Simulation summary

HfNb2MoSi4 in Pmmm, at 10 GPa; DFT-PBE; density of states within about 0.2 eV of the Fermi energy 0.523 states/eV per atom
tetragonal TiHfCN in P4/mmm, -1.6% (100) biaxial strain; LAK; density of states within about 0.2 eV of the Fermi energy 0.276 states/eV per atom; mean magnitude of the group velocity on the Fermi surface 7.092 10⁵ m/s
orthorhombic CoNiGe2 in Pmn2_1; rSCAN; density of states within about 0.2 eV of the Fermi energy 0.316 states/eV per atom
rhombohedral NiCoO2 in R-3m; DFT (LDA) (remark: doubtful); density of states within about 0.2 eV of the Fermi energy 0.538 states/eV per atom
tetragonal tantalum digermanide in I4/mmm, at the lattice parameters of WGe2; DFT-PBE; density of states within about 0.2 eV of the Fermi energy 0.265 states/eV per atom; mean magnitude of the group velocity on the Fermi surface 8.110 10⁵ m/s
SrHf7 in Pmm2; BLYP; density of states within about 0.2 eV of the Fermi energy 0.948 states/eV per atom
AgCuPdSn in Pm; r²SCAN+rVV10; density of states within about 0.2 eV of the Fermi energy 0.331 states/eV per atom
trigonal InB3N2P2 in P3m1; rev-vdW-DF2; density of states within about 0.2 eV of the Fermi energy 0.224 states/eV per atom
trigonal TaPb2CGe2 in P3m1, under 1 GPa; DFT-PBE; density of states within about 0.2 eV of the Fermi energy 0.457 states/eV per atom
orthorhombic ordered NiGe0.5Si0.5 in Pmc2_1; MS2; density of states within about 0.2 eV of the Fermi energy 0.291 states/eV per atom
orthorhombic titanium monosilicide in Cmmm; DFT (r2SCAN); density of states within about 0.2 eV of the Fermi energy 0.544 states/eV per atom
rock-salt NbC in Fm-3m; DFT (r2SCAN); density of states within about 0.2 eV of the Fermi energy 0.352 states/eV per atom; mean magnitude of the group velocity on the Fermi surface 8.408 10⁵ m/s; isotropic shear modulus μ (Hill approximation) 211.2 GPa; Young's modulus (Voigt–Reuss–Hill average) 517.1 GPa; elastic constant C11 676.6 GPa; elastic constant C12 130.2 GPa; vs expt.: shear modulus = 167 GPa (average shear modulus), Young's modulus = 580 GPa, C11 = 620 GPa (rock salt, single crystal), C12 = 200 GPa (rock salt, single crystal)
trigonal CrMoN2 in P-3m1, uniaxial [1-100] strain of +2.25%; DFT-PBE; density of states within about 0.2 eV of the Fermi energy 0.670 states/eV per atom; mean magnitude of the group velocity on the Fermi surface 4.356 10⁵ m/s
monoclinic LaTiFe4Si4 in C2/m, [010] axis strained by +3%, remaining dimensions unchanged; DFT-PBE; density of states within about 0.2 eV of the Fermi energy 0.903 states/eV per atom; energy difference ΔE with respect to the unstrained lattice 8.312 meV/atom; uniaxial stress (+ tensile, − compressive) 6.327 GPa
cubic selenium in Pm-3m, +1.2% (001) biaxial strain; DFT-PBE; density of states within about 0.2 eV of the Fermi energy 0.513 states/eV per atom; mean magnitude of the group velocity on the Fermi surface 15.36 10⁵ m/s; average in-plane stress (σ_xx + σ_yy)/2 (tensile > 0) 1.769 GPa
rhombohedral Ti2CSi in R-3m, -1.6% (0001) biaxial strain; DFT-PBEsol; density of states within about 0.2 eV of the Fermi energy 0.456 states/eV per atom; mean magnitude of the group velocity on the Fermi surface 4.044 10⁵ m/s; energy difference ΔE with respect to the unstrained lattice 7.827 meV/atom; average in-plane stress (σ_xx + σ_yy)/2 (tensile > 0) -5.456 GPa